Relaxed structures from a DFT study of O on C's site next to Sn on C's site in C (Fd-3m)

They can include metastable forms, forms that only their symmetry keeps from distorting, and reference structures, such as a clean host or a free molecule. Many lattices were held, and may come from another functional. Learned potentials proposed many of the starting structures, and made any amorphous part.

A supercell with the defect (94 C, 1 O and 1 Sn atoms, charge +1, net moment 1 μB), relaxed in r2SCAN:
96
Lattice="-7.1196 3.5598 3.5598 -7.1196 -5.3397 1.7799 0 1.7799 8.8994" pbc="T T T"
C -4.006 -2.231 1.322
C -2.196 -0.451 1.295
C -4.918 -3.181 2.166
C -3.065 -1.32 2.168
C -1.343 0.435 2.214
C -4.868 0.477 2.196
C -3.789 -0.266 2.943
C -5.927 -2.41 2.964
C -7.595 -4.042 3.106
C -7.558 -0.448 3.128
C -5.773 1.337 3.125
C -2.177 1.386 3.107
C -6.726 -3.174 3.98
C -10.227 -3.1 3.992
C -8.456 -1.33 4.002
C -6.712 0.487 4.04
C -3.041 0.528 3.979
C -8.45 2.238 3.991
C -4.894 2.226 4.003
Sn -4.811 -1.336 4.092
C -11.12 -2.235 4.878
C -7.56 -2.211 4.893
C -9.349 -0.449 4.892
C -2.189 -0.391 4.898
C -7.599 1.365 4.901
C -3.999 1.359 4.896
C -5.795 3.101 4.889
C -5.95 -0.254 5.114
C -8.427 -3.092 5.78
C -13.799 -1.352 5.771
C -10.234 -1.365 5.762
C -6.723 -1.305 5.842
C -8.475 0.437 5.798
C -1.299 0.478 5.792
C -6.692 2.234 5.798
C -3.11 2.225 5.788
C -2.974 -1.118 5.928
C -4.921 0.531 5.864
C -11.135 -0.512 6.635
C -7.541 -3.992 6.673
C -9.335 -2.234 6.672
C -5.762 -2.218 6.667
C -7.599 -0.452 6.72
C -4 -0.386 6.709
C -9.362 1.332 6.689
C -2.211 1.346 6.68
C -5.791 1.387 6.727
C -7.584 3.107 6.677
C -10.194 0.266 7.516
C -6.652 -3.125 7.563
C -12.027 -1.374 7.557
C -8.449 -1.368 7.582
C -4.881 -1.328 7.562
C -6.687 0.452 7.585
C -3.109 0.479 7.596
C -8.467 2.221 7.579
C -4.904 2.242 7.596
C -6.698 3.977 7.572
C -7.545 -2.241 8.447
C -12.94 -0.51 8.445
C -11.127 -2.239 8.46
C -9.319 -0.514 8.451
C -5.785 -0.446 8.452
C -7.573 1.334 8.465
C -4.003 1.35 8.472
C -5.788 3.11 8.473
O -11.025 0.847 8.552
C -8.442 -3.119 9.342
C -6.678 -1.344 9.329
C -8.482 0.447 9.326
C -4.895 0.441 9.344
C -3.113 2.228 9.344
C -10.238 -1.366 9.35
C -12.064 0.274 9.395
C -6.677 2.218 9.357
C -5.782 -2.267 10.19
C -9.34 -2.236 10.231
C -7.596 -0.444 10.204
C -5.777 1.322 10.236
C -9.343 1.365 10.235
C -7.548 3.116 10.242
C -4 3.133 10.217
C -11.134 -0.502 10.27
C -12.016 -1.354 11.14
C -8.469 -1.339 11.114
C -6.71 0.416 11.091
C -10.246 0.457 11.113
C -8.437 2.227 11.142
C -6.663 4 11.125
C -12.889 -0.46 12.009
C -9.344 -0.435 12.001
C -11.121 1.335 12.007
C -9.337 3.121 12.02
C -7.552 4.884 12.002
C -12.014 0.426 12.881
C -10.234 2.223 12.901

A supercell with the defect (94 C, 1 O and 1 Sn atoms, charge +1, net moment 1 μB), relaxed in HSE06:
96
Lattice="-7.1196 3.5598 3.5598 -7.1196 -5.3397 1.7799 0 1.7799 8.8994" pbc="T T T"
C -4.006 -2.232 1.323
C -2.196 -0.451 1.296
C -4.917 -3.182 2.166
C -3.065 -1.321 2.168
C -1.343 0.435 2.215
C -4.869 0.477 2.195
C -3.788 -0.265 2.944
C -5.928 -2.411 2.963
C -7.596 -4.042 3.106
C -7.557 -0.448 3.129
C -5.774 1.336 3.125
C -2.177 1.387 3.107
C -6.727 -3.175 3.981
C -10.227 -3.101 3.993
C -8.456 -1.331 4.002
C -6.713 0.488 4.04
C -3.04 0.528 3.98
C -8.45 2.238 3.991
C -4.894 2.226 4.003
Sn -4.814 -1.335 4.088
C -11.12 -2.235 4.878
C -7.56 -2.211 4.893
C -9.349 -0.449 4.893
C -2.187 -0.389 4.898
C -7.599 1.364 4.902
C -3.999 1.358 4.897
C -5.795 3.1 4.889
C -5.949 -0.254 5.115
C -8.426 -3.092 5.781
C -13.799 -1.352 5.771
C -10.233 -1.365 5.763
C -6.723 -1.306 5.843
C -8.475 0.437 5.799
C -1.298 0.478 5.792
C -6.692 2.233 5.797
C -3.11 2.225 5.788
C -2.972 -1.117 5.93
C -4.919 0.532 5.865
C -11.137 -0.513 6.635
C -7.541 -3.991 6.672
C -9.335 -2.234 6.672
C -5.762 -2.218 6.666
C -7.6 -0.452 6.721
C -4 -0.385 6.711
C -9.363 1.332 6.691
C -2.211 1.346 6.681
C -5.792 1.387 6.727
C -7.584 3.107 6.677
C -10.199 0.268 7.521
C -6.65 -3.124 7.561
C -12.028 -1.375 7.556
C -8.45 -1.368 7.582
C -4.88 -1.328 7.562
C -6.687 0.452 7.585
C -3.108 0.479 7.597
C -8.467 2.221 7.58
C -4.903 2.242 7.596
C -6.697 3.977 7.572
C -7.545 -2.241 8.447
C -12.941 -0.511 8.444
C -11.127 -2.24 8.46
C -9.32 -0.513 8.452
C -5.785 -0.446 8.452
O -11.032 0.846 8.545
C -7.573 1.334 8.465
C -4.003 1.35 8.472
C -5.788 3.111 8.473
C -8.441 -3.119 9.343
C -6.678 -1.343 9.329
C -8.481 0.447 9.326
C -4.895 0.441 9.344
C -3.113 2.228 9.344
C -10.238 -1.367 9.351
C -12.058 0.277 9.389
C -6.677 2.218 9.357
C -5.783 -2.267 10.19
C -9.34 -2.236 10.231
C -7.596 -0.445 10.203
C -5.777 1.323 10.236
C -9.342 1.364 10.236
C -7.548 3.116 10.242
C -4 3.134 10.217
C -11.132 -0.502 10.269
C -12.016 -1.353 11.138
C -8.469 -1.34 11.115
C -6.711 0.416 11.09
C -10.245 0.456 11.113
C -8.437 2.227 11.142
C -6.662 4 11.124
C -12.889 -0.46 12.008
C -9.344 -0.435 12.001
C -11.121 1.335 12.007
C -9.337 3.121 12.02
C -7.552 4.884 12.002
C -12.013 0.426 12.881
C -10.234 2.223 12.901

A supercell with the defect (94 C, 1 O and 1 Sn atoms, charge +1, net moment 1 μB), relaxed in PBEsol:
96
Lattice="-7.1196 3.5598 3.5598 -7.1196 -5.3397 1.7799 0 1.7799 8.8994" pbc="T T T"
C -4.006 -2.232 1.323
C -2.196 -0.45 1.295
C -4.916 -3.18 2.167
C -3.065 -1.322 2.168
C -1.344 0.435 2.215
C -4.871 0.476 2.196
C -3.787 -0.263 2.94
C -5.927 -2.41 2.964
C -7.595 -4.041 3.105
C -7.557 -0.448 3.127
C -5.774 1.335 3.125
C -2.176 1.388 3.106
C -6.726 -3.173 3.982
C -10.227 -3.101 3.992
C -8.455 -1.33 4.002
C -6.713 0.487 4.038
C -3.041 0.529 3.98
C -8.45 2.238 3.99
C -4.895 2.226 4.003
Sn -4.805 -1.336 4.097
C -11.12 -2.235 4.878
C -7.558 -2.21 4.893
C -9.348 -0.449 4.892
C -2.191 -0.39 4.897
C -7.6 1.365 4.902
C -3.999 1.358 4.896
C -5.795 3.101 4.889
C -5.953 -0.251 5.115
C -8.426 -3.092 5.781
C -13.799 -1.351 5.771
C -10.233 -1.366 5.762
C -6.723 -1.307 5.842
C -8.475 0.437 5.799
C -1.299 0.478 5.794
C -6.693 2.234 5.797
C -3.11 2.226 5.788
C -2.979 -1.119 5.923
C -4.919 0.533 5.864
C -11.136 -0.511 6.635
C -7.541 -3.992 6.672
C -9.334 -2.234 6.672
C -5.761 -2.218 6.666
C -7.6 -0.451 6.721
C -4.002 -0.387 6.707
C -9.364 1.331 6.691
C -2.211 1.346 6.68
C -5.793 1.388 6.727
C -7.585 3.107 6.677
C -10.193 0.266 7.515
C -6.65 -3.125 7.562
C -12.028 -1.374 7.556
C -8.448 -1.37 7.582
C -4.882 -1.327 7.562
C -6.687 0.453 7.584
C -3.108 0.479 7.596
C -8.468 2.221 7.579
C -4.904 2.243 7.596
C -6.698 3.976 7.573
C -7.543 -2.242 8.447
C -12.941 -0.509 8.444
C -11.127 -2.239 8.46
C -9.317 -0.516 8.452
C -5.785 -0.446 8.452
C -7.574 1.334 8.464
C -4.004 1.35 8.472
C -5.789 3.111 8.473
O -11.016 0.843 8.561
C -8.441 -3.119 9.343
C -6.678 -1.343 9.329
C -8.482 0.447 9.326
C -4.895 0.441 9.344
C -3.113 2.228 9.344
C -10.238 -1.367 9.351
C -12.065 0.274 9.395
C -6.678 2.217 9.357
C -5.783 -2.266 10.19
C -9.34 -2.236 10.231
C -7.596 -0.444 10.204
C -5.778 1.323 10.237
C -9.345 1.366 10.233
C -7.549 3.117 10.241
C -3.999 3.133 10.218
C -11.133 -0.504 10.272
C -12.017 -1.355 11.14
C -8.468 -1.339 11.115
C -6.71 0.418 11.092
C -10.246 0.456 11.113
C -8.438 2.228 11.141
C -6.663 4 11.124
C -12.889 -0.46 12.009
C -9.343 -0.434 12
C -11.121 1.335 12.007
C -9.338 3.12 12.019
C -7.552 4.883 12.002
C -12.013 0.426 12.881
C -10.234 2.223 12.9

A supercell with the defect (94 C, 1 O and 1 Sn atoms, charge +1, net moment 1 μB), relaxed in RPBE:
96
Lattice="-7.1196 3.5598 3.5598 -7.1196 -5.3397 1.7799 0 1.7799 8.8994" pbc="T T T"
C -4.006 -2.232 1.323
C -2.196 -0.45 1.295
C -4.916 -3.18 2.166
C -3.065 -1.322 2.167
C -1.344 0.435 2.215
C -4.871 0.476 2.195
C -3.786 -0.262 2.939
C -5.927 -2.41 2.963
C -7.595 -4.042 3.105
C -7.557 -0.448 3.128
C -5.774 1.336 3.125
C -2.176 1.387 3.106
C -6.726 -3.173 3.982
C -10.226 -3.101 3.992
C -8.455 -1.33 4.002
C -6.713 0.488 4.038
C -3.041 0.529 3.98
C -8.45 2.238 3.99
C -4.895 2.226 4.003
Sn -4.806 -1.335 4.096
C -11.12 -2.235 4.878
C -7.559 -2.21 4.892
C -9.348 -0.449 4.892
C -2.191 -0.391 4.897
C -7.6 1.365 4.902
C -4 1.358 4.896
C -5.795 3.101 4.889
C -5.954 -0.25 5.116
C -8.426 -3.092 5.781
C -13.799 -1.351 5.771
C -10.233 -1.366 5.762
C -6.723 -1.307 5.842
C -8.474 0.437 5.798
C -1.299 0.478 5.793
C -6.693 2.234 5.797
C -3.11 2.225 5.788
C -2.977 -1.118 5.925
C -4.92 0.533 5.864
C -11.136 -0.511 6.635
C -7.542 -3.992 6.673
C -9.335 -2.234 6.672
C -5.762 -2.218 6.666
C -7.6 -0.452 6.721
C -4.002 -0.387 6.707
C -9.363 1.332 6.69
C -2.211 1.346 6.68
C -5.793 1.388 6.727
C -7.585 3.107 6.677
C -10.19 0.266 7.512
C -6.651 -3.125 7.563
C -12.027 -1.374 7.557
C -8.448 -1.37 7.582
C -4.882 -1.328 7.562
C -6.687 0.453 7.584
C -3.108 0.479 7.596
C -8.468 2.221 7.579
C -4.904 2.243 7.596
C -6.698 3.976 7.573
C -7.544 -2.242 8.447
C -12.941 -0.509 8.444
C -11.127 -2.239 8.46
C -9.317 -0.516 8.451
C -5.785 -0.446 8.452
C -7.574 1.334 8.465
C -4.004 1.35 8.472
C -5.789 3.11 8.473
O -11.012 0.848 8.565
C -8.441 -3.119 9.343
C -6.678 -1.343 9.329
C -8.482 0.447 9.326
C -4.896 0.441 9.344
C -3.113 2.228 9.344
C -10.238 -1.366 9.351
C -12.068 0.274 9.398
C -6.678 2.217 9.357
C -5.783 -2.267 10.19
C -9.34 -2.236 10.231
C -7.596 -0.445 10.204
C -5.778 1.323 10.236
C -9.343 1.365 10.234
C -7.549 3.116 10.242
C -3.999 3.133 10.217
C -11.134 -0.503 10.272
C -12.017 -1.355 11.14
C -8.468 -1.339 11.114
C -6.71 0.418 11.092
C -10.245 0.456 11.113
C -8.438 2.227 11.141
C -6.663 4 11.124
C -12.889 -0.46 12.009
C -9.343 -0.434 12.001
C -11.121 1.335 12.007
C -9.338 3.12 12.019
C -7.552 4.883 12.002
C -12.013 0.426 12.881
C -10.234 2.223 12.9
